detailed balance with unit sticking on rev-vdW-DF2 predicts that MoCl<sub>3</sub>(ads) on Mo<sub>5</sub>Si<sub>3</sub>(110) with Si termination (remark: this method missed its lab check on binding energies) has a lg(k<sub>des</sub>/s⁻¹) at T = 200 °C of -32.9, a lg(k<sub>des</sub>/s⁻¹) at T = 300 °C of -24.0 and a lg(k<sub>des</sub>/s⁻¹) at T = 400 °C of -17.7. detailed balance with unit sticking on optB88-vdW//rev-vdW-DF2 predicts that SiHCl<sub>3</sub>* on Ni(111) (remark: the same calculation in rev-vdW-DF2 missed its lab check on binding energies; some starts fell apart, so it may be short-lived) has a lg(k<sub>des</sub>/s⁻¹) at T = 200 °C of 10.6, a lg(k<sub>des</sub>/s⁻¹) at T = 300 °C of 11.4 and a lg(k<sub>des</sub>/s⁻¹) at T = 400 °C of 11.9. detailed balance with unit sticking on RPBE//rev-vdW-DF2 predicts that Ru(CH2CHCHCH2)(PhEt) adsorbed on Ru(10-11) (PhEt: ethylbenzene) (remark: the same calculation in rev-vdW-DF2 missed its lab check on binding energies) has a lg(k<sub>des</sub>/s⁻¹) at T = 200 °C of -3.3, a lg(k<sub>des</sub>/s⁻¹) at T = 300 °C of 0.5 and a lg(k<sub>des</sub>/s⁻¹) at T = 400 °C of 3.1. detailed balance with unit sticking on r²SCAN+rVV10//rev-vdW-DF2 gives SiH2I2 adsorbed on Si-terminated C49-TiSi2(021) (axes a < c < b) (remark: the same calculation in rev-vdW-DF2 missed its lab check on binding energies) a lg(k<sub>des</sub>/s⁻¹) at T = 200 °C of 12.2, a lg(k<sub>des</sub>/s⁻¹) at T = 300 °C of 12.9 and a lg(k<sub>des</sub>/s⁻¹) at T = 400 °C of 13.4. detailed balance with unit sticking on RPBE//rev-vdW-DF2 gives MoCl<sub>4</sub> adsorbed on Si-terminated t-MoSi<sub>2</sub>(112) (remark: the same calculation in rev-vdW-DF2 missed its lab check on binding energies) a lg(k<sub>des</sub>/s⁻¹) at T = 200 °C of 6.2, a lg(k<sub>des</sub>/s⁻¹) at T = 300 °C of 8.2 and a lg(k<sub>des</sub>/s⁻¹) at T = 400 °C of 9.5. detailed balance with unit sticking on r²SCAN+rVV10//rev-vdW-DF2 predicts that HCHO* on Pt(111) (remark: the same calculation in rev-vdW-DF2 missed its lab check on binding energies) has a lg(k<sub>des</sub>/s⁻¹) at T = 200 °C of 7.2, a lg(k<sub>des</sub>/s⁻¹) at T = 300 °C of 9.0 and a lg(k<sub>des</sub>/s⁻¹) at T = 400 °C of 10.1. detailed balance with unit sticking on r²SCAN+rVV10//rev-vdW-DF2 predicts that MoO<sub>3</sub>* on Mo(110) (remark: the same calculation in rev-vdW-DF2 missed its lab check on binding energies; some starts fell apart, so it may be short-lived) has a lg(k<sub>des</sub>/s⁻¹) at T = 200 °C of -53.0, a lg(k<sub>des</sub>/s⁻¹) at T = 300 °C of -40.7 and a lg(k<sub>des</sub>/s⁻¹) at T = 400 °C of -32.1. detailed balance with unit sticking on r²SCAN+rVV10//rev-vdW-DF2 predicts that SiH<sub>3</sub>N(CH<sub>3</sub>)<sub>2</sub>(ads) on TaSi<sub>2</sub>(10-12) with Si termination (remark: the same calculation in rev-vdW-DF2 missed its lab check on binding energies; some starts fell apart, so it may be short-lived) has a lg(k<sub>des</sub>/s⁻¹) at T = 200 °C of 0.2, a lg(k<sub>des</sub>/s⁻¹) at T = 300 °C of 3.4 and a lg(k<sub>des</sub>/s⁻¹) at T = 400 °C of 5.7. detailed balance with unit sticking on optB88-vdW//rev-vdW-DF2 predicts that Al(dmap)(CH3)2 adsorbed on Al-terminated θ-CuAl2(001) (dmap: 1-dimethylamino-2-propoxide) (remark: the same calculation in rev-vdW-DF2 missed its lab check on binding energies) has a lg(k<sub>des</sub>/s⁻¹) at T = 200 °C of 0.6, a lg(k<sub>des</sub>/s⁻¹) at T = 300 °C of 3.7 and a lg(k<sub>des</sub>/s⁻¹) at T = 400 °C of 5.8. detailed balance with unit sticking on optB88-vdW//rev-vdW-DF2 predicts that ZnF<sub>2</sub>* on Ir(111) (remark: the same calculation in rev-vdW-DF2 missed its lab check on binding energies) has a lg(k<sub>des</sub>/s⁻¹) at T = 200 °C of 0.6, a lg(k<sub>des</sub>/s⁻¹) at T = 300 °C of 3.0 and a lg(k<sub>des</sub>/s⁻¹) at T = 400 °C of 4.7. detailed balance with unit sticking on optB88-vdW//rev-vdW-DF2 predicts that cyclo[C(CH2)CHCHCHCH] adsorbed on Sc/Si-terminated ScSi(010) (axes c < a < b) (remark: the same calculation in rev-vdW-DF2 missed its lab check on binding energies) has a lg(k<sub>des</sub>/s⁻¹) at T = 200 °C of -16.2, a lg(k<sub>des</sub>/s⁻¹) at T = 300 °C of -10.3 and a lg(k<sub>des</sub>/s⁻¹) at T = 400 °C of -6.2. detailed balance with unit sticking on r²SCAN+rVV10//rev-vdW-DF2 gives Al(CH3CH(CH2)CH3)2(CH3) adsorbed on Al-terminated Al3Ti(110) (remark: the same calculation in rev-vdW-DF2 missed its lab check on binding energies; some starts fell apart, so it may be short-lived) a lg(k<sub>des</sub>/s⁻¹) at T = 200 °C of 8.2, a lg(k<sub>des</sub>/s⁻¹) at T = 300 °C of 10.1 and a lg(k<sub>des</sub>/s⁻¹) at T = 400 °C of 11.4. detailed balance with unit sticking on rev-vdW-DF2 predicts that CO* on Rh(211) (remark: this method missed its lab check on binding energies) has a lg(k<sub>des</sub>/s⁻¹) at T = 200 °C of -6.7, a lg(k<sub>des</sub>/s⁻¹) at T = 300 °C of -2.8 and a lg(k<sub>des</sub>/s⁻¹) at T = 400 °C of -0.1. detailed balance with unit sticking on rev-vdW-DF2 gives RuO3 adsorbed on Al-terminated RuAl(100) (remark: this method missed its lab check on binding energies) a lg(k<sub>des</sub>/s⁻¹) at T = 200 °C of -50.6, a lg(k<sub>des</sub>/s⁻¹) at T = 300 °C of -38.6 and a lg(k<sub>des</sub>/s⁻¹) at T = 400 °C of -30.1. detailed balance with unit sticking on r²SCAN+rVV10//rev-vdW-DF2 gives SiI3CH3 adsorbed on Cu(111) (remark: the same calculation in rev-vdW-DF2 missed its lab check on binding energies) a lg(k<sub>des</sub>/s⁻¹) at T = 200 °C of 5.3, a lg(k<sub>des</sub>/s⁻¹) at T = 300 °C of 7.2 and a lg(k<sub>des</sub>/s⁻¹) at T = 400 °C of 8.5. detailed balance with unit sticking on optB88-vdW//rev-vdW-DF2 predicts that AlH<sub>2</sub>(Me-amd) on Al<sub>3</sub>Sc(111) terminated by both Al and Sc (Me-amd: N,N'-dimethylacetamidinate) (remark: the same calculation in rev-vdW-DF2 missed its lab check on binding energies; some starts fell apart, so it may be short-lived) has a lg(k<sub>des</sub>/s⁻¹) at T = 200 °C of 5.3, a lg(k<sub>des</sub>/s⁻¹) at T = 300 °C of 8.0 and a lg(k<sub>des</sub>/s⁻¹) at T = 400 °C of 9.9. detailed balance with unit sticking on r²SCAN+rVV10//rev-vdW-DF2 gives atomic iodine adsorbed on cobalt (0001) (remark: the same calculation in rev-vdW-DF2 missed its lab check on binding energies) a lg(k<sub>des</sub>/s⁻¹) at T = 200 °C of -22.1, a lg(k<sub>des</sub>/s⁻¹) at T = 300 °C of -15.8 and a lg(k<sub>des</sub>/s⁻¹) at T = 400 °C of -11.4. detailed balance with unit sticking on RPBE//rev-vdW-DF2 predicts that Br/HfSi(210) (adatom, Si-terminated surface, b < c < a) (remark: the same calculation in rev-vdW-DF2 missed its lab check on binding energies) has a lg(k<sub>des</sub>/s⁻¹) at T = 200 °C of -18.6, a lg(k<sub>des</sub>/s⁻¹) at T = 300 °C of -12.9 and a lg(k<sub>des</sub>/s⁻¹) at T = 400 °C of -9.0. detailed balance with unit sticking on r²SCAN+rVV10//rev-vdW-DF2 gives Al/Rh-terminated RhAl(110) with adsorbed CH<sub>3</sub>CHO (remark: the same calculation in rev-vdW-DF2 missed its lab check on binding energies) a lg(k<sub>des</sub>/s⁻¹) at T = 200 °C of 5.9, a lg(k<sub>des</sub>/s⁻¹) at T = 300 °C of 8.0 and a lg(k<sub>des</sub>/s⁻¹) at T = 400 °C of 9.4. detailed balance with unit sticking on optB88-vdW//rev-vdW-DF2 gives adsorbed SiCl<sub>3</sub>N(C(CH<sub>3</sub>)(NCH(CH<sub>3</sub>)<sub>2</sub>))(CH(CH<sub>3</sub>)<sub>2</sub>) on NiSi(111) (Ni/Si termination) (remark: the same calculation in rev-vdW-DF2 missed its lab check on binding energies; a lower, chelated state may have been missed) a lg(k<sub>des</sub>/s⁻¹) at T = 200 °C of 7.1, a lg(k<sub>des</sub>/s⁻¹) at T = 300 °C of 9.4 and a lg(k<sub>des</sub>/s⁻¹) at T = 400 °C of 10.9. detailed balance with unit sticking on r²SCAN+rVV10//rev-vdW-DF2 gives the cyclic surface species cyclo[CH<sub>2</sub>CH<sub>2</sub>CH<sub>2</sub>CH<sub>2</sub>CH<sub>2</sub>] on the mixed cobalt/silicon-terminated CoSi(100) face (remark: the same calculation in rev-vdW-DF2 missed its lab check on binding energies; the slab's lower magnetic state isn't used) a lg(k<sub>des</sub>/s⁻¹) at T = 200 °C of 8.9, a lg(k<sub>des</sub>/s⁻¹) at T = 300 °C of 10.1 and a lg(k<sub>des</sub>/s⁻¹) at T = 400 °C of 10.9. detailed balance with unit sticking on optB88-vdW//rev-vdW-DF2 gives Ir(acac)(CO)2 adsorbed on Al/Ir-terminated IrAl(110) (acac: acetylacetonate) (remark: the same calculation in rev-vdW-DF2 missed its lab check on binding energies) a lg(k<sub>des</sub>/s⁻¹) at T = 200 °C of -9.1, a lg(k<sub>des</sub>/s⁻¹) at T = 300 °C of -4.2 and a lg(k<sub>des</sub>/s⁻¹) at T = 400 °C of -0.8. detailed balance with unit sticking on r²SCAN+rVV10//rev-vdW-DF2 predicts that Al(CH3)2Cp adsorbed on Al/Co-terminated CoAl(110) (remark: the same calculation in rev-vdW-DF2 missed its lab check on binding energies; some starts fell apart, so it may be short-lived; the slab's lower magnetic state isn't used) has a lg(k<sub>des</sub>/s⁻¹) at T = 200 °C of -5.5, a lg(k<sub>des</sub>/s⁻¹) at T = 300 °C of -1.0 and a lg(k<sub>des</sub>/s⁻¹) at T = 400 °C of 2.2. detailed balance with unit sticking on RPBE//rev-vdW-DF2 predicts that WF<sub>4</sub>* on W(110) (remark: the same calculation in rev-vdW-DF2 missed its lab check on binding energies) has a lg(k<sub>des</sub>/s⁻¹) at T = 200 °C of -15.8, a lg(k<sub>des</sub>/s⁻¹) at T = 300 °C of -10.0 and a lg(k<sub>des</sub>/s⁻¹) at T = 400 °C of -6.0. detailed balance with unit sticking on RPBE//rev-vdW-DF2 gives adsorbed NO on the Si-terminated (011) facet of IrSi (axes chosen so that b < a < c) (remark: the same calculation in rev-vdW-DF2 missed its lab check on binding energies) a lg(k<sub>des</sub>/s⁻¹) at T = 200 °C of 7.6, a lg(k<sub>des</sub>/s⁻¹) at T = 300 °C of 9.2 and a lg(k<sub>des</sub>/s⁻¹) at T = 400 °C of 10.4. detailed balance with unit sticking on rev-vdW-DF2 gives CH<sub>3</sub>CH<sub>2</sub>CH<sub>2</sub>CH<sub>3</sub>(ads) on NbSi<sub>2</sub>(10-12) with Si termination (remark: this method missed its lab check on binding energies) a lg(k<sub>des</sub>/s⁻¹) at T = 200 °C of 11.6, a lg(k<sub>des</sub>/s⁻¹) at T = 300 °C of 12.2 and a lg(k<sub>des</sub>/s⁻¹) at T = 400 °C of 12.5. detailed balance with unit sticking on optB88-vdW//rev-vdW-DF2 predicts that SiI<sub>3</sub>OH(ads) on Mo<sub>3</sub>Si(110) with Si termination (remark: the same calculation in rev-vdW-DF2 missed its lab check on binding energies) has a lg(k<sub>des</sub>/s⁻¹) at T = 200 °C of -6.1, a lg(k<sub>des</sub>/s⁻¹) at T = 300 °C of -1.9 and a lg(k<sub>des</sub>/s⁻¹) at T = 400 °C of 1.0. detailed balance with unit sticking on rev-vdW-DF2 gives the SiH<sub>3</sub>N(C(CH<sub>3</sub>)(NCH(CH<sub>3</sub>)<sub>2</sub>))(CH(CH<sub>3</sub>)<sub>2</sub>) adsorbate on CoSi<sub>2</sub>(111) with silicon termination (remark: this method missed its lab check on binding energies) a lg(k<sub>des</sub>/s⁻¹) at T = 200 °C of 9.5, a lg(k<sub>des</sub>/s⁻¹) at T = 300 °C of 11.1 and a lg(k<sub>des</sub>/s⁻¹) at T = 400 °C of 12.3. detailed balance with unit sticking on optB88-vdW//rev-vdW-DF2 gives Al/Ni-terminated NiAl(110) with adsorbed AlF<sub>2</sub>I (remark: the same calculation in rev-vdW-DF2 missed its lab check on binding energies; a bond is so stretched that an adsorbate may be little more than its pieces) a lg(k<sub>des</sub>/s⁻¹) at T = 200 °C of -3.8, a lg(k<sub>des</sub>/s⁻¹) at T = 300 °C of -0.2 and a lg(k<sub>des</sub>/s⁻¹) at T = 400 °C of 2.3. detailed balance with unit sticking on optB88-vdW//rev-vdW-DF2 predicts that AlBr<sub>2</sub>Cl(ads) on Al<sub>3</sub>Ta(110) with Al termination (remark: the same calculation in rev-vdW-DF2 missed its lab check on binding energies) has a lg(k<sub>des</sub>/s⁻¹) at T = 200 °C of -7.2, a lg(k<sub>des</sub>/s⁻¹) at T = 300 °C of -3.0 and a lg(k<sub>des</sub>/s⁻¹) at T = 400 °C of -0.1. detailed balance with unit sticking on rev-vdW-DF2 gives SiH3CH3 adsorbed on Ru/Si-terminated CsCl-type RuSi(110) (remark: this method missed its lab check on binding energies) a lg(k<sub>des</sub>/s⁻¹) at T = 200 °C of -0.8, a lg(k<sub>des</sub>/s⁻¹) at T = 300 °C of 2.2 and a lg(k<sub>des</sub>/s⁻¹) at T = 400 °C of 4.2. detailed balance with unit sticking on rev-vdW-DF2 predicts that adsorbed MoF<sub>6</sub> on β-phase Mo<sub>2</sub>N(001) with a mixed Mo–N termination (remark: this method missed its lab check on binding energies) has a lg(k<sub>des</sub>/s⁻¹) at T = 200 °C of -23.6, a lg(k<sub>des</sub>/s⁻¹) at T = 300 °C of -16.6 and a lg(k<sub>des</sub>/s⁻¹) at T = 400 °C of -11.8.